Formula	Space group	Method	Mixing enthalpy with respect to Pm-3m NiAl and Pm-3m CoAl [meV/atom]
CoNi2Al3	No. 164	EAM (force field)	-44.18